We ran PBEsol on Sb on Ga's site in β-Ga2O3 (C2/m) (octahedral Ga site, neutral) and found that its interatomic distance r between Sb and its 5th–6th closest O atoms is 2.31 Å and its bond-stretching force constant k between Sb and its 5th through 6th closest O atoms is 2.0 eV/Å².